Computed values

P42/nmc HfO2 containing 12.5 cation% Ta and compensating cation vacancies on 3.12% of the cation sites, relaxed lattice parameters and positions (zero stress), one Hf27Ta4O64 SQS, no configurational averaging
functional: r2SCAN+rVV10
remark: not checked against measurements; the tetragonal cell is distorted, and is tetragonal only on average
mean optical permittivity: 4.82

benzotriazole adsorbed on bare Co(0001), coverage 1.19 per nm², intact
functional: r2SCAN+rVV10
net Bader charge on the adsorbate: -0.85 e
work function change on adsorption: -1.42 eV
magnitude of the adsorbate's Hirshfeld spin moment: 0.39 μB

gas-phase reaction Ga(Me-amd) → Ga + Me-amd, Me-amd: N,N'-dimethylacetamidinato
functional: a collision-limit estimate on r2SCAN-D4//PBE0-D3(BJ)
remark: not checked against measurements
log10 of an upper bound on the high-pressure rate constant in s⁻¹ (200 °C): -21.5
log10 of an upper bound on the high-pressure rate constant in s⁻¹ (300 °C): -14.9
log10 of an upper bound on the high-pressure rate constant in s⁻¹ (400 °C): -10.2

a-InGaZnO4 at a low density of 4.75 g/cm³, In atom (neighbours O at 2.03, 2.04, 2.20 and 2.22 Å; nearest metal In at 3.27 Å; 2.3 Å from the defect) at an O vacancy (charge +2; the missing O was bonded to 3 In; nearest metals In at 2.2 Å, In at 2.3 Å, In at 2.6 Å, Ga at 3.3 Å and Zn at 3.7 Å)
functional: DFT-r2SCAN
remark: not checked against measurements; a learned potential made the glass; includes a lasting rearrangement of the glass; without the cell's charged background, about 0.2 eV higher per unit of positive charge; with the core hole its sign may differ
initial-state In 1s binding-energy shift (relative to its element's mean in the defect-free film): 1.22 eV
initial-state In 1s binding-energy shift (relative to the same atom without the defect): 0.97 eV

hydroxylated wurtzite ZnO(0001), with 5.6 bridging OH per nm², after replacing 3.7 OH per nm² by Br, removal of one surface atom as ZnBr2(g), 1.08 nm² cell
functional: HSE06//r2SCAN+rVV10
remark: not checked against measurements; an upper bound; the polar slab has an unscreened field
removal energy (at the easiest site found, with any ligands taken from the surface): 3.22 eV

LaRhZn (Pnma), r2SCAN structure, axes b < a < c
functional: PBEsol + Boltzmann transport with a constant mean free path
remark: the same calculation in r2SCAN missed its lab check; a component's sign depends on the scattering that is assumed; so anisotropic that a polycrystal's value can lie far from the mean
ordinary weak-field Hall coefficient at 295 K (negative if electron-like) (field along a): -7.42 ×10⁻¹⁰ m³/C
ordinary weak-field Hall coefficient at 295 K (negative if electron-like) (field along b): -3.64 ×10⁻¹⁰ m³/C
ordinary weak-field Hall coefficient at 295 K (negative if electron-like) (field along c): 0.043 ×10⁻¹⁰ m³/C
ordinary weak-field Hall coefficient at 295 K (negative if electron-like) (averaged over directions): -3.67 ×10⁻¹⁰ m³/C

amorphous In-Ga-Zn-O (In:Ga:Zn = 2:1:2), O atom (bonded to 1 In and 3 Ga; 3.56 Å from the defect) at interstitial H (charge +1; as a hydroxyl; nearest metals Ga at 2.4 Å, In at 2.4 Å, In at 2.7 Å, Zn at 2.8 Å and Zn at 3.0 Å)
functional: DFT-r2SCAN
remark: such values missed their lab check; a learned potential made the glass
quadrupole coupling C_Q of ¹⁷O: 3.05 MHz
field-gradient asymmetry η: 0.17

nickel disilicide (NiSi2) (Fm-3m), Ni vacancy (V(Ni))
functional: DFT-PBEsol
remark: not checked against measurements
change in formation energy at a hydrostatic volume change of -1.5%: -94 meV
change in formation energy at a hydrostatic volume change of +1.5%: 83 meV
change in formation energy at -2% biaxial strain in the (001) plane: -106 meV
change in formation energy at +2% biaxial strain in the (001) plane: 66 meV
change in formation energy at -1% strain under uniaxial stress along [100]: -11 meV
change in formation energy at +1% strain under uniaxial stress along [100]: 8 meV

monoclinic hafnium dioxide (P21/c), substitutional P impurity at the Hf site (P(Hf))
functional: DFT-HSE06
distance from the P atom to its nearest neighbour, O (charge +1): 1.53 Å
displacement of the P atom from the lattice site (charge +1): 0.67 Å
distance from the P atom to its nearest neighbour, O (charge -1): 1.63 Å
displacement of the P atom from the lattice site (charge -1): 0.59 Å

substitutional N on the O site in amorphous In-Ga-O (In:Ga = 3:1), on O site, pre-defect bond distances 1.95 Å to Ga and 2.14/2.26/2.45 Å to In, EC − EF = 0, w.r.t. ½N2 and ½O2
functional: DD-PBE0
remark: a learned potential made the glass; not checked against measurements, and a related check on crystals missed; one site in one model
formation energy (charge +1): 5.88 eV
formation energy (charge -1): 3.94 eV

gas-phase dissociative electron attachment e⁻ + SnMe3(Me-amd) → SnMe3 + Me-amd⁻, Me-amd: N,N'-dimethylacetamidinato
functional: PBE0-D3(BJ)//ωB97X-D3(BJ)
remark: not checked against measurements
thermochemical threshold energy at 0 K: 1.42 eV

NiAl(110) (clean surface), I atom (bonded to Ti, and to Ni of the surface; one of 2 alike) of intact adsorbed TiI4, coverage = 1.08/nm2
functional: r2SCAN ΔSCF on r2SCAN+rVV10 geometries
remark: not checked against measurements; at best metastable, as a reacted form is lower
core-level I 3d5/2 binding-energy shift (relative to I bonded to Ti in gaseous titanium tetraiodide, after adding the adsorbate-free surface's work function): -1.67 eV
initial-state part of the I 3d5/2 shift (relative to I bonded to Ti in gaseous titanium tetraiodide, after adding the adsorbate-free surface's work function): 0.61 eV
final-state (screening) part of the I 3d5/2 shift (relative to I bonded to Ti in gaseous titanium tetraiodide, after adding the adsorbate-free surface's work function): -2.28 eV